{"formula": "TaWSe4", "case": "2D sheet", "xc": "DFT (PBEsol)", "E_vac − E_F [eV]": 5.46}
{"formula": "titanium orthosilicate", "sg": "Cmmm", "case": "+1.6% biaxial strain in the (010) plane", "xc": "rigid-ion Morse (force field)", "frequency of the lowest Γ-point optical mode (negative values denote imaginary frequencies) [cm-1]": -117.4}
{"formula": "Ga6AlAs6Sb", "sg": "Cm", "case": "at 4 GPa", "xc": "DFT (PBEsol)", "atomic volume [A^3/atom]": 22.6}
{"formula": "LaAs3O8", "sg": "Cm", "case": "at 3 GPa", "xc": "DFT (PBEsol)", "hole eff. mass (directional harmonic avg.) [m_0]": 1.796}
{"formula": "RbAu4Ga6", "sg": "P-6m2", "xc": "DFT (r2SCAN)", "atomic volume [A^3/atom]": 19.5}
{"formula": "Cd2Zn2S3Se", "sg": "P3m1", "xc": "DFT (PBEsol)", "bulk modulus [GPa]": 65}
{"formula": "Cu4SiCS6", "sg": "C2", "xc": "DFT (PBEsol)", "density [g/cm³]": 3.873, "average nearest-neighbor distance [angstrom]": 2.007, "lattice parameter along the a axis [angstrom]": 10.64, "b-axis lattice constant [angstrom]": 6.110, "c-axis length [angstrom]": 7.341, "β angle of the conventional unit cell [deg]": 119.0}
{"formula": "wurtzite zinc(II) oxide", "xc": "DFT (PBE)", "ΔH_f [eV atom⁻¹]": -1.44, "experimental value": "formation enthalpy -348.3 kJ/mol (zincite, 298 K)"}
{"formula": "VTaO4", "sg": "R-3m", "xc": "DFT (PBE)", "frequency of the lowest Γ-point optical mode (negative values denote imaginary frequencies) [cm-1]": -47.10}
{"formula": "Pt2Ge", "sg": "P63/mmc", "xc": "DFT (LDA)", "N(E) within ~0.2 eV of E_F [states/eV per atom]": 0.545}
{"formula": "Sc2GaAlO6", "sg": "Cm", "case": "-1% uniaxial strain along [010]", "xc": "MACE-MPA-0 (machine-learned potential)", "E_strained − E_unstrained [meV atom⁻¹]": 0.947, "applied uniaxial stress (σ > 0 for tension) [GPa]": -2.700}
{"formula": "MnCoNi6", "sg": "Pmm2", "xc": "DFT (LDA)", "net magnetization [μB per atom]": 1.02}
{"formula": "RuCo2Si6", "sg": "P-3m1", "case": "-1% biaxial strain in the (11-20) plane", "xc": "DFT (LDA)", "atomic volume [A^3/atom]": 12.8}
{"formula": "Li2Zn2AlSb", "sg": "R3m", "case": "+1% uniaxial strain along [0001]", "xc": "DFT (LDA)", "N(E) within ~0.2 eV of E_F [states/eV per atom]": 0.272, "E_strained − E_unstrained [meV atom⁻¹]": 0.340, "applied uniaxial stress (σ > 0 for tension) [GPa]": 0.859}
{"formula": "anatase (titania)", "case": "+2% uniaxial strain along [110]", "xc": "PET-OMat-S+D3(BJ) (machine-learned potential)", "E_strained − E_unstrained [meV atom⁻¹]": 2.377, "applied uniaxial stress (σ > 0 for tension) [GPa]": 3.390}
{"formula": "Cu4InGa3O8", "sg": "P-3m1", "case": "+3% biaxial strain in the (0001) plane", "xc": "vdW-DF-cx", "calculated energy gap [eV]": 0.36}
{"formula": "Li2Co3TaO8", "sg": "R-3m", "case": "-1% uniaxial strain along [0001]", "xc": "PET-MAD-S 1.6 (machine-learned potential)", "atomic volume [A^3/atom]": 9.6}
{"formula": "SnGePb14", "sg": "P-4m2", "xc": "DFT (PBE)", "calculated energy gap [eV]": 0.00}
{"formula": "YZnGaO4", "sg": "R3m", "case": "+1.6% biaxial strain in the (10-10) plane, other dimensions held", "xc": "BLYP", "remark": "doubtful", "hole eff. mass (directional harmonic avg.) [m_0]": 1.732}
{"formula": "Ge2Ta2O7", "sg": "Fd-3m", "xc": "PBE0@PBE", "calculated energy gap [eV]": 4.35}
{"formula": "Sn5C4Ge", "sg": "R3m", "case": "at 10 GPa", "xc": "AM05", "atomic volume [A^3/atom]": 16.8}
{"formula": "Mg2CdZn5O8", "sg": "Cm", "case": "+1% biaxial strain in the (001) plane", "xc": "DFT (LDA)", "hole eff. mass (directional harmonic avg.) [m_0]": 0.753, "E_strained − E_unstrained [meV atom⁻¹]": 1.113, "average in-plane stress (tensile positive) [GPa]": 1.492}
{"formula": "Sb3AsS3", "sg": "R3m", "xc": "MACE-MPA-0 (machine-learned potential)", "atomic volume [A^3/atom]": 30.8}
{"formula": "CoTiF6", "sg": "Fm-3m", "case": "-4.5% biaxial strain in the (001) plane", "xc": "DFT (r2SCAN)", "remark": "not the ground state; doubtful: the cells may be in different spin or electronic states, so their differences needn't come from the stated change", "lattice strain perpendicular to the (001) planes [%]": 2.427}
{"formula": "3R-MoSSe", "sg": "R3m", "xc": "GFN1-xTB (tight binding)", "remark": "doubtful: it relaxed to a cell whose proportions differ from the given one's by over 8%", "atomic volume [A^3/atom]": 18.6}
{"formula": "aluminium niobate", "sg": "P-4m2", "xc": "DFT (r2SCAN)", "remark": "doubtful", "CBM effective mass [m_0]": 0.75}
{"formula": "Ga4P3Sb", "sg": "Amm2", "xc": "DFT (PBEsol)", "lattice parameter along the a axis [angstrom]": 3.961, "b-axis lattice constant [angstrom]": 7.940, "c-axis length [angstrom]": 11.24, "density [g/cm³]": 4.638, "average nearest-neighbor distance [angstrom]": 2.390}
{"formula": "NiCu4", "sg": "C2/m", "xc": "DFT (r2SCAN)", "N(E) within ~0.2 eV of E_F [states/eV per atom]": 0.411}
{"formula": "K2ClBr", "sg": "P4/mmm", "case": "at 4.5 GPa", "xc": "PBE+D3", "atomic volume [A^3/atom]": 28.8}
{"formula": "face-centered cubic platinum", "case": "at 3 GPa", "xc": "DFT (r2SCAN)", "N(E) within ~0.2 eV of E_F [states/eV per atom]": 1.722, "Fermi velocity averaged over the Fermi surface [10⁵ m/s]": 4.427, "m.p. [K]": 1658, "experimental value": "Pt (cubic, Fm-3m) at ambient pressure: melting point 2045 K"}
{"formula": "RbMg4LaAs4", "sg": "P2/m", "xc": "LAK", "calculated E_g (direct) [eV]": 1.481}
{"formula": "GaAl2Sb2As", "sg": "Cm", "xc": "SevenNet-l3i5 (machine-learned potential)", "atomic volume [A^3/atom]": 28.0}